Hf2S3 (space group C2/m, no. 12) by r²SCAN => volume 19.8 Å³/atom